DFT results

r2SCAN on r2SCAN+rVV10 geometries predicts that a surface S atom (bonded to Zn, and to Si of the adsorbate; accepting 2 H bonds from S; 0.2 Å below the adsorbate-free surface's top heavy atom) beside the adsorbed product of the step S-H* + Si2Cl6 → S-Si(SiCl3)Cl2* + HCl (SiCl3 = trichlorosilyl) on zinc-blende ZnS(110) surface with one H2S for every top-layer Zn, a third of them dissociated into SH and H (coverage 0.82 × 10¹⁴ cm⁻²) (remark: the surface is metastable, as it has a lower form; the product may have lower forms) has a ground-state Bader charge of S of -1.20 e and a Bader atomic charge q(S) in the core-hole final state, hole charge counted of -0.72 e.